Computed values

InGaZnO$_4$ (R3m) with [W_In] = 4.9×10²⁰ cm⁻³ (4% of all In sites), layered crystal, Ga and Zn never sharing a layer, neutral dopant supercell, cell not relaxed after doping (undoped r2SCAN lattice), 3m site, no spin-orbit
functional: r²SCAN
remark: not checked against measurements; dopant states pin the Fermi level, so the carrier count is an estimate
mean position of the second-lowest majority-spin-channel W-d state in the conduction band with respect to the valence-band top: 2.42 eV
E − E$_V$ at the bottom of the second-lowest majority-spin W d conduction-band level: 2.41 eV
top of the second-lowest spin-majority W d sub-band lying in the conduction band relative to the valence band maximum: 2.42 eV
tungsten (W) d level filling, second-lowest majority-spin level in the conduction band: 62 %
W-projected weight of the second-lowest majority-spin W d level within the conduction band: 73 %